The initial uptake of MoCl5 after the inhibitor HCOOH (100 Pa; a layer with a one-molecule gap in each cell wherever it stays) on bare TiN(100) versus amorphous SiO2 with 4.1 OH per nm² (under 10 Pa of precursor) was studied in transition-state theory on r²SCAN+rVV10 (no better than guessing on published processes) (remark: this method missed its lab check on sticking probabilities; first steps on ideal surfaces, not a film's selectivity; one patch of a glass that a learned potential made; the limits are for a further step that takes 1 s or no time; the slab has a lower form; this approach missed its lab check on selectivity; uptake on SiO2 may be too low; uptake on TiN(100) may be too high), where its lower end of the estimated range of log10 of the TiN(100) versus SiO2 uptake-rate ratio at 250 °C equals 8.5, its lower end of the estimated range of log10 of the TiN(100) versus SiO2 uptake-rate ratio at 400 °C equals 7.8, its upper bound on log10(r_TiN(100)/r_SiO2) at 250 °C equals 11.8 and its upper bound on log10(r_TiN(100)/r_SiO2) at 400 °C equals 10.3.